Calculated properties

Crystal  Symmetry  Method  Direct optical absorption onset E_onset at 1 μm⁻¹ [eV]  Calculated absorption onset relative to the band gap [eV]  Direct optical absorption onset E_onset at 10 μm⁻¹ [eV]  Coefficient of direct absorption for 589 nm light [per μm]  Ideal solar cell efficiency η (thickness L = 0.5 μm, direct absorption) [%]
Ca2MgMoO6  P21/c  r2SCAN shifted to the HSE06 gap  4.06  0.12  4.23  0.00  0.0